Calculated properties

Ta3VCo2 (space group Fmm2)
functional: HSE06 hybrid DFT
formation energy: 0.02 eV/atom

CoNi4Cu3 (space group P3m1), (11-20) surface, 6.2 Å thick
functional: HSE06 hybrid DFT
density of states within about 0.2 eV of the Fermi level: 0.258 states/eV per atom
spin polarisation near the Fermi level: 3.59 %
largest spin moment on one atom: 2.177 μB

KZrSe2F (space group P2_1/m)
functional: DFT (PBEsol)
volume: 24.8 Å³/atom

Rh2Al5 (space group P6_3/mmc), Sn_Al (next to 8 Al and 4 Rh), sublattice concentration 1/20
functional: r2SCAN meta-GGA
lattice constant a: 7.944 Å
lattice constant c: 7.876 Å
mean distance from the doped site to its 12 nearest neighbours: 2.893 Å
change in volume per atom: 1.733 %

KNaOsCl6 (space group P312), Ag substituting for Na, 1 in 6
functional: r2SCAN meta-GGA
lattice constant a: 6.768 Å
lattice constant c: 6.567 Å
mean distance from the doped site to its 6 nearest neighbours: 2.748 Å
change in volume per atom: 0.155 %

NiVO4 (space group C2/m), (001) surface, 6.0 Å thick
functional: r2SCAN+rVV10
remark: doubtful: it includes the strain energy of another functional's geometry
surface energy: 0.63 J/m2

HfPdCu (space group P4/nmm), neutral V_Cu, 24-site supercell
functional: HSE06 hybrid DFT
density of states within about 0.4 eV of the Fermi level: 0.291 states/eV per atom

PbZnTe2, neutral V_Zn in a sheet, 36-site supercell
functional: PBEsol+D3
largest spin moment on one atom: 0.000 μB

SrTaF7 (space group P21/m), (010) surface, 3.6 Å film
functional: r2SCAN+rVV10+SOC
calculated band gap: 6.56 eV

SnSO (space group P2_13)
functional: WC
calculated band gap: 0.17 eV

HfZr3Ti4N8 (space group R3m), vanadium atom occupying a titanium lattice site (site 3 of 4), dopant: V, 25%
functional: DFT (PBEsol)
density of states within about 0.4 eV of the Fermi level: 0.441 states/eV per atom

Be6NiZn (space group R-3m), (11-20) surface, 9.2 Å film
functional: DFT (PBEsol)
density of states within about 0.2 eV of the Fermi level: 0.282 states/eV per atom

Nb5CrCN5 (space group Pm), Hf substituting for Nb (site 2 of 5), 1 in 10
functional: r2SCAN meta-GGA
remark: not the ground state; doubtful
net spin moment of the cell: 5.859 μB

lithium scandium tetrafluoride (LiScF4) (space group I4_1/a), (001) surface, 12.5 Å thick
functional: HSE06 hybrid DFT
calculated band gap: 8.49 eV

CoNi3Si4 (space group R3), neutral Si-on-Ni antisite, 32-atom cell
functional: DFT (PBEsol)
density of states within about 0.4 eV of the Fermi level: 0.401 states/eV per atom

LaSc5Rh4 (space group P4/mmm)
functional: HSE06 hybrid DFT
remark: doubtful: it includes the strain energy of another functional's geometry
formation energy: -0.98 eV/atom

CsCdAs (space group P4/nmm)
functional: DFT (PBEsol)
elastic constant C44: 9.97 GPa
Poisson's ratio (Hill average): 0.230
longitudinal speed of sound in a polycrystal: 2.642 km/s
transverse speed of sound in a polycrystal: 1.564 km/s
elastic Debye temperature: 164.8 K

AlP3 (space group R-3m), (0001) surface, 9.1 Å thick
functional: DFT (PBEsol)
calculated smallest direct gap: 0.570 eV

Ta5WRu4 (space group P4/mmm), (101) surface, 9.4 Å film
functional: BLYP
density of states within about 0.2 eV of the Fermi level: 0.772 states/eV per atom

rocksalt neptunium monotelluride, Y_Np, sublattice concentration 1/16
functional: DFT (PBEsol)
lattice constant a: 6.098 Å
mean distance from the doped site to its 6 nearest neighbours: 3.049 Å
change in volume per atom: -0.049 %

Y3Au2Ag (space group P4/mmm), neutral V_Au, 24-atom supercell, referenced to the pure elements
functional: DFT (PBEsol)
formation energy: 2.31 eV

Sc8As3PSe4 (space group R-3m), Cl_Se (site 1 of 2), sublattice concentration 1/8
functional: DFT-LDA
remark: doubtful: it includes the strain energy of another functional's geometry
substitution energy: 0.30 eV

Zr12AlGaO2 (space group R-3)
functional: DFT-LDA
density of states within about 0.4 eV of the Fermi level: 0.934 states/eV per atom

RuCo2Ni2 (space group C2/m)
functional: r2SCAN meta-GGA
volume: 11.3 Å³/atom